Compound; Symmetry; System; Theory; Remark; Result
cubic perovskite KPbBr3; -; -; r²SCAN; -; bulk elastic modulus 22 GPa
Ruddlesden–Popper KLaTiO4; -; biaxially strained by +1.6% in the (001) plane, cell otherwise fixed; r²SCAN; -; me* 0.89 m_e
CoCu; #12; C2/m configuration; r²SCAN; -; "mean density of states in a window of roughly ±0.4 eV centred on EF 0.740 states/eV per atom; degree of spin polarisation around EF -61.44 %; maximum spin magnetic moment on a single atom 1.904 Bohr magnetons"
InGa3AlP5; #160; -; r²SCAN; doubtful; me* 0.33 m_e